Simulation summary

Formula & Space group & Case & Theory & Result \\
\hline
Ag2CdSnTe4 & I-42m & calculated at 300 K & r2SCAN+rVV10 & lattice thermal conductivity (kL) 0.94 W/mK; monoisotopic lattice thermal conductivity 0.94 W/mK; lattice thermal conductivity at a grain size of 100 nm 0.69 W/mK; thermal diffusivity due to phonons 0.77 mm²/s; ρc_v 1.21 MJ/(m³ K); heat-capacity-weighted mean anharmonic linewidth relative to frequency (%) 5.1 \\
Cs4Ga2Se5 & P-1 & at 300 K & r2SCAN+rVV10 & κ_lat (a axis) 0.28 W/mK; lattice thermal conductivity κl in the b direction 0.46 W/mK; κ_lat (c axis) 0.39 W/mK \\
CaFeLaO6Ta & Pc & calculated at 600 K & r2SCAN+U & lattice thermal conductivity (kL) 1.8 W/mK; monoisotopic lattice thermal conductivity 1.8 W/mK; lattice thermal conductivity at a grain size of 100 nm 1.6 W/mK; thermal diffusivity due to phonons 0.59 mm²/s; ρc_v 3.10 MJ/(m³ K); heat-capacity-weighted mean anharmonic linewidth relative to frequency (%) 6.9 \\
CoHO5PZn & P-1 & calculated at 300 K & r2SCAN+U & lattice thermal conductivity (kL) 4.5 W/mK; monoisotopic lattice thermal conductivity 4.5 W/mK; lattice thermal conductivity at a grain size of 100 nm 3.3 W/mK; thermal diffusivity due to phonons 2.0 mm²/s; ρc_v 2.28 MJ/(m³ K); heat-capacity-weighted mean anharmonic linewidth relative to frequency (%) 3.3 \\